We ran r2SCAN+SOC on the neutral Zr vacancy (next to 2 C and 1 O) in Zr₄CO [Pnc2] (supercell size: 24 atoms) and found that its density of states within about 0.4 eV of the Fermi level is 0.667 states/eV per atom.
We ran DFT-PBEsol on the neutral Nb vacancy (site 3 of 4) in TiNb₁₅ [Pm-3m] (supercell size: 32 atoms) and found that its density of states within about 0.4 eV of the Fermi level is 1.245 states/eV per atom.
We ran DFT-PBEsol on Nb₂AlC MAX phase and found that its density of states within about 0.4 eV of the Fermi level is 0.356 states/eV per atom.
When HfZr₂CN₂ [I4/mmm] is calculated with DFT-PBEsol, the density of states within about 0.4 eV of the Fermi level is 0.257 states/eV per atom.
When Sc substituting for In in rock-salt InAs [Fm-3m] (1 in 16) is calculated with DFT-HSE06, the density of states within about 0.4 eV of the Fermi level is 0.451 states/eV per atom.
We ran SOGGA on Sr₆Zn₅Al [P2/m] and found that its density of states within about 0.4 eV of the Fermi level is 0.695 states/eV per atom.
We ran r2SCAN+rVV10 on Mn incorporated on the Ni sublattice in MoNiAl₁₀ [R-3] (site fraction 1/4) and found that its density of states within about 0.4 eV of the Fermi level is 0.443 states/eV per atom.
We ran DFT-r2SCAN on Ta incorporated on the Zr sublattice (site 2 of 3) in Hf₅Zr₃C₈ [P3m1] (site fraction 1/9) (remark: doubtful) and found that its density of states within about 0.4 eV of the Fermi level is 0.227 states/eV per atom.
We ran DFT-PBEsol on Zr4CN3 [P-1] and found that its density of states within about 0.4 eV of the Fermi level is 0.287 states/eV per atom.
When Al incorporated on the Ni sublattice in LaNiSb₂ [P4/nmm] (doped with 25% aluminum) is calculated with LAK, the density of states within about 0.4 eV of the Fermi level is 0.518 states/eV per atom.
When the neutral Al vacancy (next to 6 Al, 3 Ga and 3 Zn) in Zn₂Ga₂Al₃ [P-1] (supercell size: 28 atoms) is calculated with DFT-PBEsol, the density of states within about 0.4 eV of the Fermi level is 0.377 states/eV per atom.
We ran DFT-HSE06 on W incorporated on the Sc sublattice in Sc₄TiN₄ [I4/m] (site fraction 1/16) and found that its density of states within about 0.4 eV of the Fermi level is 0.336 states/eV per atom.
We ran v2-sregTM on a neutral Sr vacancy (18-fold site) in SrPt5Sb [P-1] (42-atom cell) and found that its density of states within about 0.4 eV of the Fermi level is 0.624 states/eV per atom.
When Nb incorporated on the Ta sublattice in Ta₂Ir₆B [Fm-3m] (site fraction 1/8) is calculated with DFT-PBEsol, the density of states within about 0.4 eV of the Fermi level is 0.548 states/eV per atom.
We ran DFT-HSE06 on Pb incorporated on the Ag sublattice in ScAg₄ [I4/m] (doped with 25% lead) (remark: doubtful: the average over energy may be far from the value at the Fermi level itself, and can even change the other way) and found that its density of states within about 0.4 eV of the Fermi level is 0.282 states/eV per atom.
When Tc₂P₃ [C2/m] is calculated with DFT-HSE06, the density of states within about 0.4 eV of the Fermi level is 0.194 states/eV per atom.
When Co₄LiZnGe₂ [P4/mmm] is calculated with HSEsol, the density of states within about 0.4 eV of the Fermi level is 0.197 states/eV per atom.
We ran DFT-PBEsol on Ir substituting for Ti in corundum-type Ti2O3 [R-3c] (1 in 16) and found that its density of states within about 0.4 eV of the Fermi level is 0.578 states/eV per atom.
When a neutral Fe-on-Ga antisite defect (next to 1 Fe, 1 Ga and 2 Ir) in Y₂FeIrGa₄ [Amm2] (supercell size: 32 atoms) is calculated with DFT-HSE06 (remark: not the ground state), the density of states within about 0.4 eV of the Fermi level is 0.361 states/eV per atom, the spin polarisation near the Fermi level is -0.39 %, the net spin moment of the cell is 14.59 μB and the largest spin moment on one atom is 3.374 μB.
We ran DFT-PBEsol on the neutral Ru vacancy (next to 2 Mo, 5 Ru, 2 Ta and 4 W) in Ta₂W₂MoRu₅ [P2/m] (supercell size: 30 atoms) and found that its density of states within about 0.4 eV of the Fermi level is 0.659 states/eV per atom.
When a neutral Al-on-Fe antisite defect in FeCoNiAl [F-43m] (supercell size: 32 atoms) is calculated with DFT-HSE06, the density of states within about 0.4 eV of the Fermi level is 0.187 states/eV per atom, the spin polarisation near the Fermi level is 13.96 %, the net spin moment of the cell is 43 μB and the largest spin moment on one atom is 3.505 μB.
We ran DFT (LDA) on Zn substituting for Pt (next to 8 Pt and 4 Rh) in Rh3Pt5 [I4/mmm] (20% Zn) and found that its density of states within about 0.4 eV of the Fermi level is 1.091 states/eV per atom.
We ran DFT-r2SCAN on Pd substituting for Rh (site 2 of 3) in La2Rh4AgAs3 [C222] (1 in 12) and found that its density of states within about 0.4 eV of the Fermi level is 0.543 states/eV per atom.
When Al substituting for Ga in In3GaBi4 [P-43m] (1 in 4) is calculated with DFT (LDA), the density of states within about 0.4 eV of the Fermi level is 0.432 states/eV per atom.